Calculations on a Si dangling bond (backed by three N) after Br addition, near the SiO<sub>2</sub>/Si<sub>3</sub>N<sub>4</sub> interface (6.8 Å deep in a-Si<sub>3</sub>N<sub>4</sub>, measured from interface 1) with HISS (remark: one site in one model; a lower structure may be missing; the passivant doesn't stay bonded at the defect; the defect moves or rebonds away from this site; a nearby site is lower; a lower state of another sort isn't counted; its rebonding leaves an atom further out short of a bond; the same calculation in HSE06 missed its lab check) yield an E(+2/0) − E<sub>V</sub>, with E<sub>V</sub> of amorphous Si<sub>3</sub>N<sub>4</sub> of 1.26 eV. Calculations on an Al vacancy near the interface of Si<sub>3</sub>N<sub>4</sub> deposited on the polar faces of Al<sub>0.25</sub>Ga<sub>0.75</sub>N (distance into Al<sub>0.25</sub>Ga<sub>0.75</sub>N from interface 1 of 5.8 Å, interface 1 being the metal-polar (0001) face of Al<sub>0.25</sub>Ga<sub>0.75</sub>N against Si<sub>3</sub>N<sub>4</sub>, neighbours 4 N) with HSE06 (remark: one site in one model; the defect moves or rebonds away from this site; this method missed its lab check) yield an E(+3/0) − E<sub>V</sub>, with E<sub>V</sub> of amorphous Si<sub>3</sub>N<sub>4</sub> of 0.26 eV and an E<sub>CBM</sub>(a-Si<sub>3</sub>N<sub>4</sub>) − ε(+3/0) of 4.19 eV.